Calculated properties

r2SCAN+D3(BJ) gives the (100) face of Al₄GaP₄As (space group Imm2, orthorhombic) (5.8 Å film) a conduction band minimum below the vacuum level of 5.03 eV.